First-principles data

Calculations on PaSbO5 (C2/c) with HSE06 hybrid DFT yield an energy of formation of -2.60 eV per atom.